Calculated properties

r2SCAN+rVV10 gives SiO$_2$ (001) [P4$_1$2$_1$2]/Pr$_2$O$_2$S (0001) a W$_{sep}$ of 2.26 J m-2, a shortest interfacial contact distance of 1.63 Å and an interface dipole potential of 3.39 eV.